First-principles data

compound, case, theory, result
aqueous [MoO3(C2H3NO2)]²⁻, "distorted trigonal bipyramidal, singlet, ligand bound by 1 O on N and 1 carbonyl O; ligand, in any protonation state: acetohydroxamate", ωB97M-V/SMD//B3LYP-D4 with no outer waters, Wiberg bond order from Mo to the ligand's O on N 0.58; Wiberg bond order from Mo to the ligand's carbonyl O 0.35; smallest Mo–O Wiberg index among the oxo groups 1.42; highest Mo–oxo Wiberg bond order 1.44
[MoO(NH2OH)(OH)3] in aqueous solution, "distorted square pyramidal, doublet, ligand bound by 1 O on N, protonated at amine N; ligand, in any protonation state: hydroxylamine", ωB97M-V/SMD//B3LYP-D4 with no outer waters, Wiberg bond order from Mo to the ligand's O on N 0.50; molybdenum–oxo Wiberg bond order (WBO) 1.76; lowest Mo–hydroxide bond order (Wiberg) 0.65; greatest Wiberg bond index from Mo to a hydroxido ligand 0.70